## triclinic dimagnesium diborate, ion: Mg, by: vacancy
the learned potential PET-MAD (on structures that it relaxed and DFT didn't) results
magnesium vacancy migration energy E_m (machine-learning interatomic potential): 1.07 eV